Simulation summary

PBEsol on HSE06 geometries run on 4H-silicon carbide, P incorporated on the C sublattice complexed with Cl incorporated on the C sublattice, 4H polytype, charge -1, spin 1/2, on the hexagonal site of C and the quasi-cubic site of C, about C1 symmetry, nucleus: C with 4 Si at 1.83 to 1.89 Å, 1.83 Å from the atom with the most spin (remark: probably depends on the cell's size) finished: isotropic ¹³C hyperfine coupling a = 24.6 MHz, axial ¹³C hyperfine coupling b (A∥ = a + 2b) = 1.54 MHz, net spin on the atom (in its Voronoi cell) = 0.025 electrons
PBEsol on HSE06 geometries run on cubic diamond (carbon), Si-vacancy complex, charge +1, spin 1/2, about C2h symmetry, nucleus: C with 4 C at 1.54 to 1.56 Å, 2.49 Å from the atom with the most spin, mean of 2 alike finished: isotropic ¹³C hyperfine coupling a = 5.29 MHz, axial ¹³C hyperfine coupling b (A∥ = a + 2b) = 2.03 MHz, net spin on the atom (in its Voronoi cell) = 0.014 electrons